Calculated properties

(100) Ag2Sn3Se8 surface (C2/m), 12.5 Å film
functional: GGA-PBEsol
surface energy: -0.02 J/m2

(110) Nb3Ir4Zn surface (P4/mmm), 4.0 Å film
functional: PET-OMat-S (machine-learned potential)
surface energy: 2.32 J/m2

alumina (Al2O3) (P6_3/mmc), (10-10) surface plane, 5.2 Å film
functional: GGA-PBEsol
surface energy: 1.32 J/m2
measured: Al2O3 (phase not stated): mean surface energy 0.905 J/m² (face)

(11-20) Ba2AuP surface (R-3m), 4.6 Å film
functional: HSEsol+SOC
remark: doubtful: it includes the strain energy of another functional's geometry
surface energy: 0.50 J/m2

(11-20) La5NS4 surface (R-3m), 6.0 Å film
functional: PET-OMat-S (machine-learned potential)
surface energy: 0.94 J/m2

(0001) hcp calcium surface, 12.8 Å film
functional: PET-OMAD-S (machine-learned potential)
surface energy: 0.40 J/m2

(10-11) Rh3Al4 surface (R-3m), 10.7 Å film
functional: HISS
remark: doubtful: it includes the strain energy of another functional's geometry
surface energy: 2.00 J/m2

CaMgPt2Al (I-4m2), (100) surface, 10.2 Å film
functional: HSE06 hybrid DFT
remark: doubtful: it includes the strain energy of another functional's geometry
surface energy: 1.10 J/m2

(010) HfGe surface (Cmcm), 10.0 Å film
functional: r2SCAN+D3(BJ)+SOC
remark: doubtful: it includes the strain energy of another functional's geometry
surface energy: 1.75 J/m2

(110) BaSrCdPBi surface (Cmc2_1), 13.3 Å film
functional: SCAN
remark: doubtful: it includes the strain energy of another functional's geometry
surface energy: 0.71 J/m2

ZrPdAg (I4mm), (110) surface, 12.3 Å film
functional: HSE06 hybrid DFT
remark: doubtful: it includes the strain energy of another functional's geometry
surface energy: 1.51 J/m2

(010) AgBi2Se3Cl surface (P2_1/m), 8.2 Å film
functional: HSE06 hybrid DFT
remark: doubtful: it includes the strain energy of another functional's geometry
surface energy: 0.26 J/m2